Relaxed structures from a DFT study of SiCl2I2 adsorbed on Co/Si-terminated CoSi2(110)

They can include metastable forms and reference structures, such as a clean host or a free molecule. Learned potentials proposed many of the starting structures, and made any amorphous part.

A slab (Cl2Co30I2Si61), relaxed in rev-vdW-DF2 with the first 54 atoms held:
95
Lattice="11.3475 0 0 -3.7825 10.6985 0 0 0 27.5" pbc="T T F"
Co 0 0 6
Si 6.935 0.446 6
Si 9.456 1.337 6
Co 5.043 1.783 6
Si 0.63 2.229 6
Si 3.152 3.12 6
Co -1.261 3.566 6
Si 5.674 4.012 6
Si 8.195 4.904 6
Co 3.783 5.349 6
Si -0.63 5.795 6
Si 1.891 6.687 6
Co -2.522 7.132 6
Si 4.413 7.578 6
Si 6.935 8.47 6
Co 2.522 8.915 6
Si -1.891 9.361 6
Si 0.63 10.253 6
Si 1.261 0.446 7.891
Co 8.195 0.892 7.891
Si 3.783 1.337 7.891
Si 6.304 2.229 7.891
Co 1.891 2.675 7.891
Si 8.826 3.12 7.891
Si 0 4.012 7.891
Co 6.935 4.458 7.891
Si 2.522 4.904 7.891
Si 5.043 5.795 7.891
Co 0.63 6.241 7.891
Si 7.565 6.687 7.891
Si -1.261 7.578 7.891
Co 5.674 8.024 7.891
Si 1.261 8.47 7.891
Si 3.782 9.361 7.891
Co -0.63 9.807 7.891
Si 6.304 10.253 7.891
Co 0 0 9.783
Si 6.935 0.446 9.783
Si 9.456 1.337 9.783
Co 5.043 1.783 9.783
Si 0.63 2.229 9.783
Si 3.152 3.12 9.783
Co -1.261 3.566 9.783
Si 5.674 4.012 9.783
Si 8.195 4.904 9.783
Co 3.783 5.349 9.783
Si -0.63 5.795 9.783
Si 1.891 6.687 9.783
Co -2.522 7.132 9.783
Si 4.413 7.578 9.783
Si 6.935 8.47 9.783
Co 2.522 8.915 9.783
Si -1.891 9.361 9.783
Si 0.63 10.253 9.783
Co 8.197 0.904 11.614
Co 6.935 4.462 11.595
Co 0.616 6.238 11.621
Co 5.689 8.017 11.61
Si 1.254 0.442 11.678
Si 3.785 1.335 11.685
Si 6.302 2.237 11.697
Co 1.879 2.686 11.683
Si 8.847 3.131 11.738
Si -0.044 4.016 11.739
Si 2.527 4.928 11.696
Si 5.041 5.794 11.702
Si 7.594 6.695 11.741
Si -1.292 7.551 11.739
Si 1.285 8.456 11.696
Si 3.791 9.361 11.69
Co -0.631 9.788 11.678
Si 6.306 10.253 11.68
Si 0.571 2.201 13.494
Si 3.225 3.154 13.497
Si 8.068 4.861 13.526
Si -0.549 5.827 13.547
Si -1.945 9.355 13.501
Si 0.706 10.269 13.501
Si 6.994 0.452 13.571
Si 9.401 1.289 13.551
Co 5.06 1.791 13.551
Si 5.727 4.051 13.599
Co 3.785 5.382 13.565
Si 1.862 6.674 13.561
Si 4.504 7.613 13.577
Si 6.867 8.468 13.556
Co 2.554 8.894 13.557
Co 7.552 10.693 13.55
Co 10.053 3.609 13.691
Co 8.833 7.081 13.694
I 9.794 3.314 16.346
I 8.44 7.147 16.346
Cl 0.625 6.239 17.207
Si -1.293 5.562 17.416
Cl -1.763 5.396 19.407

A slab (Cl2Co30I2Si61), relaxed in rev-vdW-DF2 with the first 54 atoms held:
95
Lattice="11.3475 0 0 -3.7825 10.6985 0 0 0 27.5" pbc="T T F"
Co 0 0 6
Si 6.935 0.446 6
Si 9.456 1.337 6
Co 5.043 1.783 6
Si 0.63 2.229 6
Si 3.152 3.12 6
Co -1.261 3.566 6
Si 5.674 4.012 6
Si 8.195 4.904 6
Co 3.783 5.349 6
Si -0.63 5.795 6
Si 1.891 6.687 6
Co -2.522 7.132 6
Si 4.413 7.578 6
Si 6.935 8.47 6
Co 2.522 8.915 6
Si -1.891 9.361 6
Si 0.63 10.253 6
Si 1.261 0.446 7.891
Co 8.195 0.892 7.891
Si 3.783 1.337 7.891
Si 6.304 2.229 7.891
Co 1.891 2.675 7.891
Si 8.826 3.12 7.891
Si 0 4.012 7.891
Co 6.935 4.458 7.891
Si 2.522 4.904 7.891
Si 5.043 5.795 7.891
Co 0.63 6.241 7.891
Si 7.565 6.687 7.891
Si -1.261 7.578 7.891
Co 5.674 8.024 7.891
Si 1.261 8.47 7.891
Si 3.782 9.361 7.891
Co -0.63 9.807 7.891
Si 6.304 10.253 7.891
Co 0 0 9.783
Si 6.935 0.446 9.783
Si 9.456 1.337 9.783
Co 5.043 1.783 9.783
Si 0.63 2.229 9.783
Si 3.152 3.12 9.783
Co -1.261 3.566 9.783
Si 5.674 4.012 9.783
Si 8.195 4.904 9.783
Co 3.783 5.349 9.783
Si -0.63 5.795 9.783
Si 1.891 6.687 9.783
Co -2.522 7.132 9.783
Si 4.413 7.578 9.783
Si 6.935 8.47 9.783
Co 2.522 8.915 9.783
Si -1.891 9.361 9.783
Si 0.63 10.253 9.783
Co 1.889 2.662 11.615
Co 0.615 6.248 11.611
Co 5.687 8.027 11.621
Co -0.632 9.803 11.597
Si 1.239 0.436 11.738
Co 8.208 0.881 11.682
Si 3.784 1.329 11.697
Si 6.301 2.231 11.685
Si 8.833 3.125 11.677
Si -0.002 4.012 11.68
Co 6.936 4.476 11.675
Si 2.513 4.904 11.69
Si 5.02 5.808 11.696
Si 7.596 6.713 11.739
Si -1.29 7.569 11.741
Si 1.263 8.471 11.702
Si 3.776 9.338 11.696
Si 6.347 10.249 11.739
Si 6.862 0.414 13.497
Si 9.515 1.365 13.495
Si 5.602 3.996 13.503
Si 8.246 4.909 13.502
Si 6.852 8.438 13.546
Si -1.767 9.402 13.526
Co 5.027 1.775 13.552
Si 0.684 2.277 13.55
Si 3.094 3.114 13.57
Co -1.249 3.571 13.55
Co 3.751 5.369 13.557
Si -0.564 5.796 13.555
Si 1.804 6.654 13.575
Si 4.44 7.59 13.561
Co 2.518 8.885 13.564
Si 0.575 10.213 13.599
Co -2.529 7.183 13.695
Co -3.75 10.656 13.691
I 0.294 0.253 16.347
I -2.138 7.118 16.348
Cl 5.678 8.029 17.208
Si 7.596 8.704 17.416
Cl 8.066 8.871 19.407

A slab (Cl2Co30I2Si61), relaxed in rev-vdW-DF2 with the first 54 atoms held:
95
Lattice="11.3475 0 0 -3.7825 10.6985 0 0 0 27.5" pbc="T T F"
Co 0 0 6
Si 6.935 0.446 6
Si 9.456 1.337 6
Co 5.043 1.783 6
Si 0.63 2.229 6
Si 3.152 3.12 6
Co -1.261 3.566 6
Si 5.674 4.012 6
Si 8.195 4.904 6
Co 3.783 5.349 6
Si -0.63 5.795 6
Si 1.891 6.687 6
Co -2.522 7.132 6
Si 4.413 7.578 6
Si 6.935 8.47 6
Co 2.522 8.915 6
Si -1.891 9.361 6
Si 0.63 10.253 6
Si 1.261 0.446 7.891
Co 8.195 0.892 7.891
Si 3.783 1.337 7.891
Si 6.304 2.229 7.891
Co 1.891 2.675 7.891
Si 8.826 3.12 7.891
Si 0 4.012 7.891
Co 6.935 4.458 7.891
Si 2.522 4.904 7.891
Si 5.043 5.795 7.891
Co 0.63 6.241 7.891
Si 7.565 6.687 7.891
Si -1.261 7.578 7.891
Co 5.674 8.024 7.891
Si 1.261 8.47 7.891
Si 3.782 9.361 7.891
Co -0.63 9.807 7.891
Si 6.304 10.253 7.891
Co 0 0 9.783
Si 6.935 0.446 9.783
Si 9.456 1.337 9.783
Co 5.043 1.783 9.783
Si 0.63 2.229 9.783
Si 3.152 3.12 9.783
Co -1.261 3.566 9.783
Si 5.674 4.012 9.783
Si 8.195 4.904 9.783
Co 3.783 5.349 9.783
Si -0.63 5.795 9.783
Si 1.891 6.687 9.783
Co -2.522 7.132 9.783
Si 4.413 7.578 9.783
Si 6.935 8.47 9.783
Co 2.522 8.915 9.783
Si -1.891 9.361 9.783
Si 0.63 10.253 9.783
Co 1.893 2.679 11.596
Co 6.921 4.454 11.622
Co 0.646 6.234 11.61
Co -0.628 9.819 11.614
Si 1.26 0.454 11.697
Co 8.183 0.903 11.683
Si 3.804 1.347 11.738
Si 6.261 2.232 11.739
Si 8.832 3.144 11.696
Si -0.002 4.011 11.703
Si 2.551 4.912 11.741
Si 5.012 5.769 11.739
Si 7.589 6.673 11.697
Si -1.252 7.577 11.69
Co 5.673 8.005 11.677
Si 1.263 8.47 11.68
Si 3.775 9.357 11.678
Si 6.307 10.251 11.685
Si 6.875 0.417 13.495
Si 9.53 1.371 13.497
Si 3.025 3.078 13.527
Si 5.755 4.043 13.546
Si 4.359 7.572 13.5
Si 7.01 8.486 13.501
Co 0.017 0.008 13.551
Si 0.685 2.268 13.599
Co -1.258 3.598 13.565
Si 8.168 4.891 13.559
Si -0.54 5.829 13.577
Si 1.824 6.684 13.557
Co -2.489 7.111 13.558
Co 2.509 8.91 13.55
Si -1.832 9.367 13.571
Si 0.575 10.204 13.552
Co 5.01 1.825 13.692
Co 3.79 5.298 13.695
I 4.752 1.53 16.348
I 3.408 5.365 16.351
Cl 6.937 4.446 17.211
Si 5.017 3.775 17.421
Cl 4.548 3.61 19.411

A slab (Cl2Co30I2Si61), relaxed in rev-vdW-DF2 with the first 54 atoms held:
95
Lattice="11.3475 0 0 -3.7825 10.6985 0 0 0 27.5" pbc="T T F"
Co 0 0 6
Si 6.935 0.446 6
Si 9.456 1.337 6
Co 5.043 1.783 6
Si 0.63 2.229 6
Si 3.152 3.12 6
Co -1.261 3.566 6
Si 5.674 4.012 6
Si 8.195 4.904 6
Co 3.783 5.349 6
Si -0.63 5.795 6
Si 1.891 6.687 6
Co -2.522 7.132 6
Si 4.413 7.578 6
Si 6.935 8.47 6
Co 2.522 8.915 6
Si -1.891 9.361 6
Si 0.63 10.253 6
Si 1.261 0.446 7.891
Co 8.195 0.892 7.891
Si 3.783 1.337 7.891
Si 6.304 2.229 7.891
Co 1.891 2.675 7.891
Si 8.826 3.12 7.891
Si 0 4.012 7.891
Co 6.935 4.458 7.891
Si 2.522 4.904 7.891
Si 5.043 5.795 7.891
Co 0.63 6.241 7.891
Si 7.565 6.687 7.891
Si -1.261 7.578 7.891
Co 5.674 8.024 7.891
Si 1.261 8.47 7.891
Si 3.782 9.361 7.891
Co -0.63 9.807 7.891
Si 6.304 10.253 7.891
Co 0 0 9.783
Si 6.935 0.446 9.783
Si 9.456 1.337 9.783
Co 5.043 1.783 9.783
Si 0.63 2.229 9.783
Si 3.152 3.12 9.783
Co -1.261 3.566 9.783
Si 5.674 4.012 9.783
Si 8.195 4.904 9.783
Co 3.783 5.349 9.783
Si -0.63 5.795 9.783
Si 1.891 6.687 9.783
Co -2.522 7.132 9.783
Si 4.413 7.578 9.783
Si 6.935 8.47 9.783
Co 2.522 8.915 9.783
Si -1.891 9.361 9.783
Si 0.63 10.253 9.783
Co 1.894 2.678 11.595
Co 6.921 4.454 11.626
Co 0.644 6.234 11.61
Co -0.628 9.819 11.614
Si 1.259 0.454 11.698
Co 8.183 0.901 11.683
Si 3.805 1.347 11.738
Si 6.261 2.231 11.738
Si 8.833 3.141 11.695
Si -0.001 4.01 11.702
Si 2.55 4.912 11.74
Si 5.012 5.77 11.738
Si 7.587 6.675 11.695
Si -1.253 7.579 11.69
Co 5.672 8.006 11.677
Si 1.262 8.469 11.68
Si 3.774 9.357 11.678
Si 6.308 10.251 11.684
Si 6.874 0.417 13.495
Si 9.528 1.368 13.496
Si 3.028 3.079 13.525
Si 5.749 4.042 13.544
Si 4.359 7.572 13.501
Si 7.006 8.488 13.501
Co 0.016 0.008 13.553
Si 0.689 2.267 13.599
Co -1.255 3.592 13.564
Si 8.178 4.895 13.555
Si -0.547 5.827 13.575
Si 1.821 6.685 13.555
Co -2.492 7.117 13.556
Co 2.507 8.909 13.551
Si -1.83 9.371 13.572
Si 0.576 10.204 13.551
Co 5.011 1.825 13.692
Co 3.789 5.3 13.694
I 4.74 1.528 16.346
I 3.387 5.362 16.346
Cl 6.918 4.452 17.201
Si 5 3.775 17.416
Cl 4.53 3.61 19.407

A slab (Cl2Co30I2Si61), relaxed in rev-vdW-DF2 with the first 54 atoms held:
95
Lattice="11.3475 0 0 -3.7825 10.6985 0 0 0 27.5" pbc="T T F"
Co 0 0 6
Si 6.935 0.446 6
Si 9.456 1.337 6
Co 5.043 1.783 6
Si 0.63 2.229 6
Si 3.152 3.12 6
Co -1.261 3.566 6
Si 5.674 4.012 6
Si 8.195 4.904 6
Co 3.783 5.349 6
Si -0.63 5.795 6
Si 1.891 6.687 6
Co -2.522 7.132 6
Si 4.413 7.578 6
Si 6.935 8.47 6
Co 2.522 8.915 6
Si -1.891 9.361 6
Si 0.63 10.253 6
Si 1.261 0.446 7.891
Co 8.195 0.892 7.891
Si 3.783 1.337 7.891
Si 6.304 2.229 7.891
Co 1.891 2.675 7.891
Si 8.826 3.12 7.891
Si 0 4.012 7.891
Co 6.935 4.458 7.891
Si 2.522 4.904 7.891
Si 5.043 5.795 7.891
Co 0.63 6.241 7.891
Si 7.565 6.687 7.891
Si -1.261 7.578 7.891
Co 5.674 8.024 7.891
Si 1.261 8.47 7.891
Si 3.782 9.361 7.891
Co -0.63 9.807 7.891
Si 6.304 10.253 7.891
Co 0 0 9.783
Si 6.935 0.446 9.783
Si 9.456 1.337 9.783
Co 5.043 1.783 9.783
Si 0.63 2.229 9.783
Si 3.152 3.12 9.783
Co -1.261 3.566 9.783
Si 5.674 4.012 9.783
Si 8.195 4.904 9.783
Co 3.783 5.349 9.783
Si -0.63 5.795 9.783
Si 1.891 6.687 9.783
Co -2.522 7.132 9.783
Si 4.413 7.578 9.783
Si 6.935 8.47 9.783
Co 2.522 8.915 9.783
Si -1.891 9.361 9.783
Si 0.63 10.253 9.783
Co 8.201 0.897 11.598
Co 6.944 4.455 11.61
Co 0.618 6.231 11.64
Co 5.675 8.024 11.609
Si 1.253 0.428 11.688
Si 3.797 1.33 11.684
Si 6.315 2.232 11.691
Co 1.877 2.682 11.74
Si 8.846 3.128 11.748
Si -0.048 4.019 11.739
Si 2.526 4.932 11.687
Si 5.052 5.795 11.685
Si 7.573 6.692 11.691
Si -1.274 7.571 11.695
Si 1.277 8.459 11.695
Si 3.78 9.365 11.695
Co -0.626 9.803 11.669
Si 6.306 10.246 11.686
Si 3.314 3.179 13.43
Si 9.371 1.262 13.548
Si 0.507 2.178 13.462
Si 8.098 4.921 13.548
Co 3.805 5.39 13.548
Si -0.61 5.825 13.545
Si 1.885 6.683 13.547
Si -1.932 9.348 13.515
Si 0.686 10.271 13.506
Si 7.013 0.451 13.58
Co 5.09 1.785 13.551
Si 5.747 4.054 13.601
Co 8.824 7.12 13.571
Si 4.488 7.62 13.561
Si 6.887 8.427 13.552
Co 2.54 8.907 13.563
Co 7.541 10.677 13.565
Co 10.052 3.564 13.698
I 9.627 3.603 16.34
I 2.217 2.683 16.621
Cl 10.9 0.171 16.99
Si -0.029 2.125 17.45
Cl -0.172 2.387 19.478
